DFT results

Calculations on tungsten iridium oxide (WIrO₄) (Cmmm, no. 65) (+0.5% biaxial strain parallel to (100)) with LDA yield a volume per atom of 10.7 Å3/atom.